Computed values

a rearranged form of hydroxylated hexagonal La2O3(0001), with OH, after replacing 2.5 OH per nm² by Br (1.20 nm² cell) was studied in rev-vdW-DF2//r2SCAN+rVV10 (remark: a rebuilt layer, which a real surface needn't reach), where its vacuum level offset between the modified and unmodified surfaces (modified minus unmodified), referenced to the bulk-like region of the slab equals 1.24 eV.
Within rev-vdW-DF2//r2SCAN+rVV10, initially bare α-quartz SiO2(0001), closed by siloxane bridges, after replacing 4.9 O per nm² by 2 Cl each (1.44 nm² cell) (remark: a rebuilt layer, which a real surface needn't reach) is found to have a vacuum level offset between the modified and unmodified surfaces (modified minus unmodified), referenced to the bulk-like region of the slab of 0.04 eV.
Within HSE06//r2SCAN+rVV10, H-adsorbed wurtzite ZnO(10-10) (6.0 atoms/nm², initially bare) (lateral cell area of 1.34 nm²) is found to have a vacuum level offset between the modified and unmodified surfaces (modified minus unmodified), referenced to the bulk-like region of the slab of 0.49 eV.
Within HSE06//r2SCAN+rVV10, Ge(100)-(2×1), with one H on each dimer atom, after replacing 6.3 H per nm² by Cl (1.28 nm² cell) (remark: r2SCAN+rVV10 missed its lab check on level shifts) is found to have a vacuum level offset between the modified and unmodified surfaces (modified minus unmodified), referenced to the bulk-like region of the slab of 1.67 eV.
4H-SiC(0001) with one H on each top Si atom, after adsorbing 4.1 HF per nm² (lateral cell area of 0.98 nm²) was studied in r2SCAN+rVV10 (remark: a rebuilt layer, which a real surface needn't reach; on the hexagonally stacked one of this polytype's two terraces; this method missed its lab check on level shifts), where its vacuum level offset between the modified and unmodified surfaces (modified minus unmodified), referenced to the bulk-like region of the slab equals 0.61 eV.
Within r2SCAN+rVV10, Br-covered Si(111) at 1.3 Br atoms/nm², starting from the clean (2×2) reconstruction with adatoms and rest atoms (lateral cell area of 1.53 nm²) (remark: this method missed its lab check on level shifts) is found to have a vacuum level offset between the modified and unmodified surfaces (modified minus unmodified), referenced to the bulk-like region of the slab of 0.15 eV.
initially bare Si0.5Ge0.5(100), with buckled dimers (p(2×2)), after adsorbing 19.6 O per nm² (1.23 nm² cell) was studied in rev-vdW-DF2//r2SCAN+rVV10 (remark: a rebuilt layer, which a real surface needn't reach; one random arrangement of the alloy; r2SCAN+rVV10 missed its lab check on level shifts), where its vacuum level offset between the modified and unmodified surfaces (modified minus unmodified), referenced to the bulk-like region of the slab equals -0.04 eV.
Within RPBE//r2SCAN+rVV10, restructured clean β-Si3N4(0001) after N-to-Br exchange of 2.7 N nm⁻² at 3 Br per N removed (lateral cell area of 1.50 nm²) (remark: a rebuilt layer, which a real surface needn't reach) is found to have a vacuum level offset between the modified and unmodified surfaces (modified minus unmodified), referenced to the bulk-like region of the slab of 0.02 eV.
a restructured amorphous Al2O3 surface bearing OH groups following uptake of 1.8 HF per nm² (lateral cell area of 1.11 nm²) was studied in RPBE//r2SCAN+rVV10 (remark: a rebuilt layer, which a real surface needn't reach; one patch of a glass that a learned potential made), where its vacuum level offset between the modified and unmodified surfaces (modified minus unmodified), referenced to the bulk-like region of the slab equals 0.45 eV.
bixbyite Y2O3(111) with 9.3 O nm⁻² substituted by S, starting from the clean surface (lateral cell area of 1.94 nm²) was studied in RPBE//r2SCAN+rVV10 (remark: a rebuilt layer, which a real surface needn't reach), where its vacuum level offset between the modified and unmodified surfaces (modified minus unmodified), referenced to the bulk-like region of the slab equals 1.50 eV.
Within HSE06//r2SCAN+rVV10, initially bare rutile SnO2(110), after replacing 2.3 O per nm² by S (lateral cell area of 1.29 nm²) (remark: sensitive to the slab's thickness) is found to have a vacuum level offset between the modified and unmodified surfaces (modified minus unmodified), referenced to the bulk-like region of the slab of 0.08 eV.
Within rev-vdW-DF2//r2SCAN+rVV10, the clean GaAs(110) surface after uptake of 8.9 O atoms/nm² (lateral cell area of 1.35 nm²) (remark: a rebuilt layer, which a real surface needn't reach; r2SCAN+rVV10 missed its lab check on level shifts) is found to have a vacuum level offset between the modified and unmodified surfaces (modified minus unmodified), referenced to the bulk-like region of the slab of 0.12 eV.
initially bare GaN(10-10), after replacing 2.0 N per nm² by 3 Br each (0.99 nm² cell) was studied in RPBE//r2SCAN+rVV10, where its vacuum level offset between the modified and unmodified surfaces (modified minus unmodified), referenced to the bulk-like region of the slab equals 1.22 eV.
Within RPBE//r2SCAN+rVV10, initially bare diamond(100), with symmetric dimers (2×1), after adsorbing 11.9 HF per nm² (lateral cell area of 1.01 nm²) (remark: r2SCAN+rVV10 missed its lab check on level shifts; r2SCAN+rVV10's magnetism here may be an artefact) is found to have a vacuum level offset between the modified and unmodified surfaces (modified minus unmodified), referenced to the bulk-like region of the slab of 0.15 eV.
AlN(0001), with three F for every four top Al atoms, after adsorbing 1.0 HF per nm² (1.00 nm² cell) was studied in HSE06//r2SCAN+rVV10 (remark: a rebuilt layer, which a real surface needn't reach; the polar slab has an unscreened field), where its vacuum level offset between the modified and unmodified surfaces (modified minus unmodified), referenced to the bulk-like region of the slab equals 0.60 eV.
Within r2SCAN+rVV10, fluorinated anatase TiO2(101), with 5.2 terminal F and 5.2 bridging F per nm², after adsorbing 6.9 HF per nm² (lateral cell area of 1.16 nm²) (remark: a rebuilt layer, which a real surface needn't reach) is found to have a vacuum level offset between the modified and unmodified surfaces (modified minus unmodified), referenced to the bulk-like region of the slab of -0.32 eV.
7.5 HCl/nm² adsorbed on hydroxylated monoclinic ZrO2(001) with an initial bridging-OH coverage of 7.5 nm⁻² (lateral cell area of 1.07 nm²) was studied in rev-vdW-DF2//r2SCAN+rVV10 (remark: a rebuilt layer, which a real surface needn't reach), where its vacuum level offset between the modified and unmodified surfaces (modified minus unmodified), referenced to the bulk-like region of the slab equals 1.16 eV.